Calculated properties

gaseous NBr, name: nitrogen monobromide; ωB97X-D3(BJ); Hirshfeld charge on the N atom: -0.11 e; Hirshfeld charge on the Br atom: 0.11 e; Hirshfeld spin population on the N atom: 1.62; Hirshfeld spin population on the Br atom: 0.38
gaseous FNO2, name: nitryl fluoride; ωB97X-D3(BJ); Hirshfeld charge on the N atom: 0.31 e; Hirshfeld charge on each O atom: -0.11 e; Hirshfeld charge on the F atom: -0.09 e